Calculated properties

Mo(111) with adsorbed CCHCHCCCHO
functional: rev-vdW-DF2
nearest-neighbour C_ads–Mo_surf distance: 2.05 Å
nearest-neighbour O_ads–Mo_surf distance: 2.13 Å
longest C-C bond length in the adsorbate: 1.46 Å
adsorbate C–O bond length: 1.42 Å

appearance of O⁺ from gaseous OsOF under electron impact (co-products: OsF + 2 e⁻)
functional: B2GP-PLYP-D3(BJ)//ωB97X-D3(BJ)
remark: not checked against measurements; includes a large, rough spin-orbit shift
thermochemical onset at 0 K: 19.86 eV